Calculated properties

| formula | symmetry | method | result |
|---|---|---|---|
| monoclinic LiBeGaCl4 | P21/m | r2SCAN+rVV10 | Ga 4s orbital occupancy per atom 1.9; gallium 4s band centre (filled states only, valence band top at zero) -2.37 eV; Ga 4p orbital occupancy per atom 0.7; Cl 3p orbital occupancy per atom 5.4; chlorine 3p band centre (filled states only, valence band top at zero) -2.40 eV |
| rhombohedral BaNi3(CO3)4 | R32 | r2SCAN+U shifted to the HSE06 gap | real part of the refractive index at 589 nm with the electric field perpendicular to c 1.85; index of refraction along c at a wavelength of 589 nm 1.66 |
| cubic Ta2MnRu | Fm-3m | r2SCAN | plasma frequency ω_p 4.34 eV; v_F,rms 3.86 ×10⁵ m/s; electrical resistivity times electron MFP 11.7 ×10⁻¹⁶ Ω m² |
| TiNb3Al4 | Pmn21 | r2SCAN | free-carrier plasma energy without interband screening 2.12 eV; minimum unscreened plasma energy over polarizations 1.69 eV; energy of the lowest plasmon mode 17.85 eV; solar absorptivity of the opaque material 44 %; daylight transmittance of a 10 nm film 19 %; width of the hyperbolic frequency range 0.00 eV |
| monoclinic Li2In2Te3Se | C2 | r2SCAN+rVV10 | tellurium 5p band centre (filled states only, valence band top at zero) -1.62 eV; Se 4p orbital occupancy per atom 4.8; selenium 4p band centre (filled states only, valence band top at zero) -2.11 eV |
| rhombohedral Sc8C3OSe3 | R-3m | r2SCAN | ε″ (interband, 0.5 eV) 43; ε″ (interband, 0.75 eV) 11; ε″ (interband, 1 eV) 6.2; ε″ (interband, 1.25 eV) 3.1; ε″ (interband, 1.5 eV) 4.0; ε″ (interband, 2 eV) 7.3 |
| cubic Gd4CoCd | F-43m | r2SCAN | ⟨q_Bader⟩(Gd) 0.80 e; ⟨q_Bader⟩(Co) -1.97 e; ⟨q_Bader⟩(Cd) -1.25 e |
| perovskite EuScO3 | - | r2SCAN | K/μ 2.01; longitudinal speed of sound 6.62 km s⁻¹; shear sound velocity 3.62 km s⁻¹; average elastic wave velocity v_m 4.04 km s⁻¹; Debye temperature (Θ_D) 517 K; κ_ph,min 1.4 W/(m K) |
| monoclinic AgCrO3F | C2/m | r2SCAN | mean Bader atomic volume of silver 19.4 Å3; mean Bader atomic volume of chromium 7.2 Å3; mean Bader atomic volume of oxygen 15.6 Å3; mean Bader atomic volume of fluorine 14.7 Å3 |
| AlC3NH8Cl2 | P-1 | r2SCAN+rVV10 | electron effective mass 1.10 mₑ |
| tetragonal Na2HgF4 | I41/amd | r2SCAN | volume per atom 13.4 Å³ per atom |
| monoclinic BaLa4Cr4TiO15 | C2/c | r2SCAN+U shifted to the HSE06 gap | photon energy hν at the 1 per micron onset of direct absorption 3.55 eV; calculated offset of the absorption onset above the band gap 0.13 eV; photon energy hν at the 10 per micron onset of direct absorption 4.09 eV; direct-transition absorption coefficient α(589 nm) 0.00 per μm; η_max of an ideal 0.5 μm thick solar cell (direct transitions only) 1.2 % |
| hexagonal AcI3 | P63/m | HSE06 | calculated bandgap 3.73 eV |
| orthorhombic CrSeI | Cmcm | r2SCAN+rVV10 | electric field gradient (EFG) V_zz at iodine nuclei -32.4 ×10²¹ V/m²; asymmetry parameter of the electric field gradient at I 0.03; I NQCC (absolute value) 539 MHz; max. NQR freq. (I) 162 MHz |
| orthorhombic Gd2SnS5 | Pbam | r2SCAN | ⟨μ_spin(Gd)⟩ including induced moments 7 μB |
| tetragonal NiRu4Al5 | P4/mmm | r2SCAN | Ni 3d orbital occupancy per atom 8.9; centroid of the occupied Ni 3d PDOS (E_F = 0) -2.10 eV; Ru 4d orbital occupancy per atom 7.6; centroid of the occupied Ru 4d PDOS (E_F = 0) -2.16 eV; Al 3p orbital occupancy per atom 2.0; centroid of the occupied Al 3p PDOS (E_F = 0) -3.84 eV |
| tetragonal Ti4NiZn3 | P4/mmm | r2SCAN | Ti 3d partial density of states at the Fermi level per eV per Ti atom 0.56; Ni 3d partial density of states at the Fermi level per eV per Ni atom 0.53; Zn 3d partial density of states at the Fermi level per eV per Zn atom 0.006 |
| hexagonal UCo3B2 | P6/mmm | r2SCAN | absorption cross section per unit volume of a small sphere in water from 400 to 700 nm 11 μm²/μm³; absorption cross section per unit volume of a small sphere in water from 700 to 1350 nm 3.3 μm²/μm³ |
| cubic CaMn3Ga4O12 | Im-3 | r2SCAN+U | asymmetry parameter of the electric field gradient at Ga 0.00; Ga NQCC (absolute value) 1.19 MHz; max. NQR freq. (Ga) 0.597 MHz; electric field gradient (EFG) V_zz at oxygen nuclei -5.57 ×10²¹ V/m²; asymmetry parameter of the electric field gradient at O 0.04; O NQCC (absolute value) 3.45 MHz |
| triclinic C30H22Cl6N6Pd | P-1 | r2SCAN+rVV10 | electron effective mass 11.00 mₑ |
| hexagonal Ba3WN3 | P63/m | r2SCAN+rVV10 | bulk modulus B 49 GPa |
| anti-ThCr2Si2-type Er2BiO2 | I4/mmm | r2SCAN | nearest-neighbour Er–O distance 2.20 Å; nearest-neighbour Er–Bi distance 3.52 Å |
| (O2)Sb(Cl2)F6 | P-1 | r2SCAN+rVV10 | a-axis hole effective mass 5.3 mₑ; hole effective mass at 8° from the b axis 36 mₑ |
| monoclinic Li3Nd2YSe6 | C2/m | r2SCAN | nearest-neighbour Li–Se distance 2.82 Å; nearest-neighbour Y–Se distance 2.87 Å; nearest-neighbour Nd–Se distance 2.95 Å |